First-principles data

Compound & Space group & System & Functional & Remark & Result & experiment \\
\hline
Hg$_2$ZnS$_2$Se & Cm, no. 8 & - & Stillinger-Weber (force field) & - & lowest optical phonon at the zone centre (negative if imaginary) 60.34 cm⁻¹ & - \\
Bi$_2$TaSbO$_8$ & Cm, no. 8 & (010) biaxial strain, ε = +0.75% & SevenNet-0 (machine-learned potential) & - & energy relative to the unstrained cell 0.626 meV/atom; mean in-plane stress, positive in tension 0.916 GPa & - \\
Cd$_2$Mn$_3$O$_8$ & C2/m, no. 12 & (010) biaxial strain, ε = +3% & LDA & - & largest spin moment on one atom 2.733 μB; mean in-plane stress, positive in tension 8.802 GPa & - \\
TiTaC$_2$ & Pmmn, no. 59 & +0.8% [100] uniaxial strain & r2SCAN & - & volume 11 Å³/atom & - \\
Cd$_4$S$_2$SeTe & Pm, no. 6 & - & PBEsol & - & bulk modulus 52 GPa & - \\
Ge$_2$SbScTe$_5$ & P3m1, no. 156 & (0001) plane strained biaxially by +3.6%, remaining dimensions unchanged & LDA & - & calculated band gap 0.3 eV & - \\
Sn$_3$BrI$_5$ & P3m1, no. 156 & - & r2SCAN+rVV10 & - & volume 40 Å³/atom & - \\
SiO2 & P6222 & +1.2% biaxial strain in the (0001) plane & PBEsol & doubtful & hole mass (harmonic mean over directions) 2.402 m_e & - \\
cadmium indium selenide & I$\bar{4}$2m, no. 121 & at 3 GPa & PBE & - & volume 27 Å³/atom & - \\
TlGaSSe & P$\bar{6}$m2, no. 187 & - & PBE+D3(BJ) & - & volume 26 Å³/atom & - \\
ordered GaTe0.25Se0.25S0.5 & P3m1, #156 & under biaxial strain of -3.6% in the (0001) plane, other dimensions fixed & PBEsol0 & - & calculated smallest direct gap 1.650 eV & - \\
GaYO$_3$ & P3m1, no. 156 & - & PBEsol & - & formation energy -2.6 eV/atom & - \\
Ge3N4 & I-43d & - & LDA & doubtful: it includes the strain energy of another functional's geometry & formation energy -0.3 eV/atom & Ge3N4 (phase not stated): formation enthalpy -15.1 kcal/mol (298 K) \\
GeTiCSn & Pmm2, no. 25 & (001) biaxial strain, ε = +0.5% & PBE & - & volume 20 Å³/atom & - \\
ThTe$_2$I$_2$ & - & nanosheet & HSE06 & - & calculated smallest direct gap 2.254 eV & - \\
ScAl3C3 & P63/mmc & - & r2SCAN & without LO-TO splitting & highest zone-center phonon frequency 836 cm-1 & - \\
AuBiH$_4$ & Cmmm, no. 65 & at 1.5 GPa & LDA & - & volume 12 Å³/atom & - \\
YSc$_2$InN$_4$ & P4mm, no. 99 & - & HSE06 & - & calculated band gap 1.4 eV & - \\
Ni$_3$Cu$_3$Sn$_2$ & Pmm2, no. 25 & (100) biaxial strain, ε = +1% & r2SCAN & - & longest distance from Ni to its first shell of neighbours 2.759 Å; strain normal to the (100) plane -0.897 % & - \\
CrB-type calcium monosilicide & - & - & revPBE+D3(BJ) & doubtful & mean Fermi velocity 3.462 10⁵ m/s & - \\
AgAlSn & I4mm, no. 107 & same cell size and shape as AgInSn & PBEsol & - & mean distance to the nearest neighbour 2.952 Å; mean distance from the Al site to its 12 nearest neighbours 3.125 Å & - \\
AgSrLaTeO$_6$ & F$\bar{4}$3m, no. 216 & - & PBEsol & - & formation energy -1.9 eV/atom & - \\
MgLa$_6$Al & P4/mmm, no. 123 & +1% [001] uniaxial strain & PW91 & - & density of states within about 0.2 eV of the Fermi level 1.298 states/eV per atom & - \\
NbWMo6 & Pmmm & +3.6% uniaxial strain along [100], other dimensions held & MACE-MPA-0 (machine-learned potential) & - & energy relative to the unstrained cell 31.98 meV/atom; uniaxial stress, positive in tension 16.82 GPa & - \\